Computed values

Compound	Symmetry	Case	Functional	Remark	CBM effective mass [m0]
VAlAg4O6	F222	-	DFT (PBE)	doubtful: the gap is so narrow that the bands may be inverted	1.00
TiZrSn2O6	Amm2	-	DFT (PBEsol)	-	0.32
Si2C3	I-4m2	+2.4% [001] uniaxial strain	LAK	-	0.39
InYN2	P-4m2	-	DFT-LDA	-	0.22
cubic cesium lead chloride	Pm-3m	-	DFT (PBEsol)	-	0.25
α-mercurous molybdate	-	ε = +2.4% along [001], all other strain components zero	DFT-LDA	-	0.55
Al2Y5LaO12	Cm	-	DFT (PBEsol)	-	0.50
SnSi4C5	I-4m2	-1.5% equibiaxial strain in (100)	DFT (PBEsol)	doubtful	0.37
SiGe5N8	Pm	applied [010]–[001] shear of +2.25%	DFT (PBE)	-	0.27
Au3NaS2	Fd-3m	-	PW91	doubtful: the gap is so narrow that the bands may be inverted	0.13
Li5SbO5	C2/m	+3% uniaxial strain along [001], other dimensions held	DFT (PBEsol)	-	0.53
MgGeZn4O6	P3m1	-	DFT (PBE)	-	0.23